{"compound": "lithium metasilicate (Li2SiO3)", "space_group": "Cmc2_1, No. 36", "system": "(100) biaxial strain, ε = -1.6%", "method": "LDA", "electron effective mass m* [m₀]": 0.58}
{"compound": "SrTiO3", "space_group": "P63/mmc", "system": "+1% uniaxial strain along [1-100]", "experiment": "SrTiO3 (phase not stated): electron mass 4.9 m_e (5.3e+20 carriers per cm³, 4.2 K, density-of-states, all ellipsoids, n-type hydrogen-reduced, magnetic susceptibility)", "method": "r2SCAN", "electron effective mass m* [m₀]": 0.71}
{"compound": "Cs3TaNb2O9 (cesium tantalum niobium oxide)", "space_group": "P4mm, No. 99", "method": "LDA", "electron effective mass m* [m₀]": 0.45}
{"compound": "ordered BeCdSe0.5Te1.5", "space_group": "C2, No. 5", "method": "PBEsol", "electron effective mass m* [m₀]": 0.16}
{"compound": "ordered Cd0.5Zn0.5S", "space_group": "P3m1, No. 156", "system": "+0.75% axial strain in the [1-100] direction", "method": "PBE", "electron effective mass m* [m₀]": 0.14}
{"compound": "Hf2ZrVO8 (hafnium zirconium vanadium oxide)", "space_group": "Pmm2, No. 25", "method": "PBE+U", "electron effective mass m* [m₀]": 0.83}
{"compound": "BaZrO2Cl2", "space_group": "P4mm, No. 99", "system": "under 16 GPa pressure", "method": "GLLB-SC", "electron effective mass m* [m₀]": 0.81}
{"compound": "ordered PbHf0.5Ti0.5O3", "space_group": "P4/mmm, No. 123", "method": "PBE", "electron effective mass m* [m₀]": 0.28}
{"compound": "zinc-blende ZnS", "space_group": "F-43m, No. 216", "experiment": "electron mass 0.34 m_e (zincblende, average mass at zone centre)", "method": "PBE", "electron effective mass m* [m₀]": 0.17}
{"compound": "ordered CuIn0.5Al0.5O2", "space_group": "P2/m, No. 10", "system": "-2.4% equibiaxial strain in (001), other strain components zero", "method": "PBEsol+U", "electron effective mass m* [m₀]": 0.46}
{"compound": "ordered W0.5Mo0.5S2", "space_group": "P-6m2, No. 187", "system": "(0001) biaxial strain, ε = +1%", "method": "PBE", "remark": "doubtful", "electron effective mass m* [m₀]": 0.67}
{"compound": "PbAl2HfO6 (lead aluminum hafnium oxide)", "space_group": "Imm2, No. 44", "system": "(010) biaxial strain, ε = -1%", "method": "PBE", "electron effective mass m* [m₀]": 1.12}